HgNb2O6 [Pbcn] / hybrid DFT (HSE06) / computed E_g 3.98 eV
AgNbS2 [P63/mmc] / hybrid DFT (HSE06) / computed E_g 0.07 eV
Hg2Mo2As3PSe4 [No. 6] / DD-RSH-CAM with spin-orbit coupling / computed E_g 0.99 eV
BaSrBiAlO6 [No. 82] / DFT (r2SCAN) / computed E_g 0.87 eV
low-temperature 2H-BaMnO3 / hybrid DFT (HSE06) / computed E_g 4.13 eV
SbCl2F [Pnma] / HSE06+D3 / computed E_g 4.53 eV
Bi2GeTe4 [No. 166] / HSE06+D3 / computed E_g 0.77 eV [experiment: band gap 0.18 eV]
Mg2SeS [No. 33] / DFT (r2SCAN) / computed E_g 3.71 eV
K4Tl8La4SeS11 [No. 6] / r2SCAN+rVV10 / computed E_g 1.73 eV
CdSn3GeTe3Se2 [P3m1] / r2SCANh / computed E_g 1.00 eV
AgCd3Ga5AlN6 [No. 156] / DFT (r2SCAN) / computed E_g 0.00 eV
MgBe3Te4 [No. 6] / r2SCAN+rVV10 / computed E_g 2.67 eV
Pb3Te2Se [No. 164] / hybrid DFT (HSE06) / computed E_g 1.00 eV
P2Te2S [No. 166] / HSE06+D3 / computed E_g 0.60 eV
Sr3La2O6 [C2/m] / hybrid DFT (HSE06) / computed E_g 5.24 eV
MgH2 [Pa-3] / TASK / computed E_g 4.66 eV